[HISS] LaIr2B2C (I4/mmm, no. 139): density of states within about 0.2 eV of the Fermi level = 0.298 states/eV per atom
[HSE03] HfNb3CN3 (Pm-3m, no. 221): density of states within about 0.2 eV of the Fermi level = 0.446 states/eV per atom, shear modulus (Hill average) = 171.8 GPa, Young's modulus (Hill average) = 437.4 GPa, elastic constant C11 = 627.7 GPa, elastic constant C12 = 168.6 GPa, elastic constant C44 = 141.3 GPa
[HSE12] VCu3 (Pm-3m, no. 221): density of states within about 0.2 eV of the Fermi level = 0.215 states/eV per atom, spin polarisation near the Fermi level = -38.02 %, largest spin moment on one atom = 2.808 μB
[LDA (VWN)] Ti2TaCd (Fm-3m): density of states within about 0.2 eV of the Fermi level = 1.183 states/eV per atom, mean Fermi velocity = 2.555 10⁵ m/s